{"formula": "KRbLiVTe4", "sg": "I-4, #82", "xc": "DFT-PBEsol", "heat of formation [eV atom⁻¹]": -0.60}
{"formula": "BaCaSr4In2O2", "sg": "I4/mmm, #139", "xc": "DFT-HSE06", "heat of formation [eV atom⁻¹]": -1.31}
{"formula": "K2AlGaTe4", "sg": "I-42m", "xc": "r²SCAN+D3(BJ)-ATM", "heat of formation [eV atom⁻¹]": -0.90}
{"formula": "NiPdAu2In8", "sg": "I4/mmm", "xc": "DFT-HSE06", "heat of formation [eV atom⁻¹]": -0.32}
{"formula": "Fr2KTl3Cl6", "sg": "Amm2", "xc": "PET-MAD-S 1.6 (machine-learned potential)", "heat of formation [eV atom⁻¹]": -1.68}
{"formula": "Ga3SbN3As", "sg": "P3m1, #156", "xc": "DFT-PBEsol", "heat of formation [eV atom⁻¹]": -0.30}
{"formula": "Ba2CaF6", "sg": "Immm, #71", "xc": "optB88-vdW", "remark": "doubtful: it includes the strain energy of another functional's geometry", "heat of formation [eV atom⁻¹]": -4.13}
{"formula": "CdZn7S5Se3", "sg": "P3m1, #156", "xc": "N12", "heat of formation [eV atom⁻¹]": -0.68}